Within PBEsol, RuAl (CsCl-type) Σ7(321)[1̄11] STGB with Mn substituted for Ru (1.0 solute atoms per nm²) (remark: not checked against measurements) is found to have a segregation energy from the same sort of site in bulk RuAl (negative if bound) (most stable site) of -0.26 eV.